At the r²SCAN level, the silicon–nitrogen complex (Si_Hf–N_i) in monoclinic HfO2 (P21/c, monoclinic) (charge +2, C1 symmetry, atom: the defect's Si, with 4 O and 1 N as neighbours) shows an Einstein frequency along the stiffest axis (all other atoms fixed) of 680 cm^-1, a single-atom vibrational frequency along the axis of intermediate stiffness with all other atoms frozen of 616 cm^-1 and an Einstein wavenumber along the softest principal axis (all other atoms fixed) of 468 cm^-1.

At the PBEsol on HSE06 geometries level, the model's 15 O atoms bonded to one Al and one Si in the amorphous SiO2 in a stack of Al2O3 on SiO2 (both amorphous) (remark: atoms' shifts narrowly missed their lab check; one small model of the interface; includes this model's interface dipole) shows a mean initial-state O 1s binding energy shift relative to the average in the amorphous Al2O3 interior of -0.48 eV, a lowest initial-state O 1s BE shift with respect to the average line position inside the a-Al2O3 of -0.96 eV and a maximum initial-state O 1s binding energy minus the corresponding average inside the amorphous Al2O3 of -0.03 eV.

According to GGA-PBEsol, RhTe (P63/mmc) has a cell parameter a of 4.009 Å and a c-axis lattice parameter of 5.602 Å. Experiment gives it a = 3.99, c = 5.66 Å (NiAs type, X-ray diffraction).

At the r2SCAN on r2SCAN+rVV10 geometries level, an N atom (in C4H12NSi; bonded to 2 C and Si, and to Ti of the surface) of the adsorbed product of the step SiMe2(NMe2)2 → SiMe2(NMe2)* + NMe2* on clean TiN(100) (coverage 0.86 per nm²) (remark: the product may have lower forms) shows a ground-state QTAIM charge of N of -1.43 e.

At the HSE06 on r2SCAN geometries level, an In atom (with a share of the trapped electrons; neighbours O at 2.15, 2.20 and 2.36 Å; nearest metal Ga at 2.71 Å; 1.49 Å from the defect) at an O vacancy (charge 0; the missing O was bonded to 1 In and 2 Ga; nearest metals In at 1.5 Å, Ga at 1.7 Å, Ga at 2.8 Å, Zn at 3.2 Å and Zn at 3.3 Å) in In-Ga-Zn oxide (amorphous, 2:1:1 metal atomic ratio) (remark: such values missed their lab check, which had only other elements; a learned potential made the glass) shows an indium-115 quadrupolar coupling C_Q of -433 MHz and an asymmetry parameter η of the electric field gradient tensor of 0.37.

At the HSE level, HfNi3 (R-3m) (r2SCAN structure) shows an average Fermi velocity of 5.37 ×10⁵ m/s.

At the TASK on r2SCAN geometries level, InAs (F-43m) with Te on 1.56% of the As sites (2.8×10²⁰ cm⁻³) (periodic array of neutral dopants, at the undoped r2SCAN+rVV10 lattice, no spin-orbit coupling) (remark: the same calculation in HSE06 missed its lab check; the sampled k-points may miss some valleys) shows a Fermi level relative to the valence band maximum of 1.786 eV, a blue shift of the absorption edge of 1.230 eV, an electron Drude effective mass of 0.256 m₀ and an intraband plasma frequency of 1.22 eV.

At the B2GP-PLYP-D3(BJ)//ωB97X-D3(BJ) level, the gas-phase dissociation B(vinyl)3 → B(vinyl)2 + C2H3 (remark: not checked against measurements; spin-contaminated) shows a bond dissociation energy at 0 K of 4.65 eV.

According to LAK on r2SCAN geometries, a Zn atom (bonded to 4 O at 1.94 to 2.07 Å) in am-InGaZnO4 (defect-free, quenched sample 5) (remark: such values missed their lab check; a learned potential made the glass) has an electric quadrupole interaction constant C_Q(⁶⁷Zn) of 19.4 MHz.

At the LAK on r2SCAN geometries level, an O atom (bonded to 2 In and 2 Zn; 3.24 Å from the defect) at an O vacancy (charge +2; the missing O was bonded to 3 In and 1 Ga; nearest metals Ga at 2.2 Å, In at 2.3 Å, In at 2.4 Å, In at 2.5 Å and Zn at 3.2 Å) in In-Ga-Zn oxide (amorphous, 3:1:2 metal atomic ratio) (remark: such values missed their lab check; a learned potential made the glass) shows a C_Q (e²qQ/h) of ¹⁷O of 2.08 MHz.

At the HSE06 + Boltzmann transport with a constant mean free path level, TaCoSi (Pnma, orthorhombic) (r2SCAN structure, axes b < a < c) (remark: the same calculation in r2SCAN missed its lab check; the mean Hall coefficient's sign depends on the scattering that is assumed) shows an initial slope dρ_H/dB of the ordinary Hall resistivity for B ∥ a at 295 K (negative if electron-like) of -12.2 ×10⁻¹⁰ m³/C, an ordinary R_H at 295 K (H ∥ b, low-field limit, negative if electron-like) of 13.1 ×10⁻¹⁰ m³/C, an ordinary Hall coefficient R_0 in the low-field limit (T = 295 K, H ∥ c, negative for electrons) of 1.21 ×10⁻¹⁰ m³/C and an orientationally averaged weak-field ordinary Hall coefficient at 295 K of 0.708 ×10⁻¹⁰ m³/C.

According to ωB97M-V/C-PCM//B3LYP-D4, the wet-etch step in which aqueous OH⁻ breaks the Si-N bond of the SiCN cluster model Si(OH)3-NHCH3 (3 further explicit waters, etchant at 1 mol/L, associative path) (remark: this method missed its lab check) has a Gibbs energy change ΔG for forming the prereaction complex from the separated reactants at 25 °C of -7.2 kJ/mol, a first transition-state free energy with respect to infinitely separated reactants (silicon–oxygen bond formation and hydrogen transfer, 25 °C) of 42.9 kJ/mol, a Gibbs free energy at 25 °C of adduct intermediate Int1 referenced to the infinitely separated reactants of 22.5 kJ/mol, a ΔG of TS2 vs. separated reactants (H transfer, 25 °C) of 28.1 kJ/mol, a relative Gibbs energy of the adduct INT2 (25 °C, separated reactants as zero) of 1.6 kJ/mol and a relative free energy ΔG of the adduct INT3 at 25 °C with the separated reactants as reference of -10.6 kJ/mol.

According to ωB97M-V//ωB97X-D3(BJ), the unimolecular decomposition of the free SeCl(NH2) cation to Cl + Se(NH2)⁺ (remark: not checked against measurements; spin-contaminated) has an E_diss at 0 K of 2.38 eV.

According to B3LYP-D4/C-PCM with no outer waters, WO2F2(OH)2²⁻ (aq) (distorted octahedral, singlet) has a max. harmonic vib. freq. of 3797 cm^-1.

According to PBEsol ΔSCF on r2SCAN+rVV10 geometries, a surface Si atom (bonded to 3 Si, and to I of the adsorbate; 0.3 Å below the adsorbate-free surface's top heavy atom) beside reacted HI (split into I (on Si) and H (on Si)) on clean Si(100)-p(2×2) with buckled dimers (coverage 0.85 per nm²) (remark: its lab check passed, but had no case like this; other products may be lower) has a Si 2p3/2 binding energy (referenced to the vacuum level of the adsorbate-free surface, calibrated to one measured line) of 104.88 eV and a Si 2p3/2 BE shift from the substrate signal of 0.54 eV.

According to transition-state theory on ωB97M-V//r2SCAN+rVV10, tetrakis(dimethylamido)hafnium adsorbed on a full inhibitor layer of pivalic acid (bound by tBuCOOH + NH2* → C5H9O2* + NH3; 3.4 per nm²) on a-Si3N4 with 4.3 NH2/nm² and 4.3 NH/nm² (1.16 nm² cell, gas at 10 Pa) (remark: not checked against measurements; one patch of a glass that a learned potential made; the slab has a lower form; with estimated vibrations) has a log10 θ_eq of the intact molecule at 250 °C, neglecting reactions of -8.8.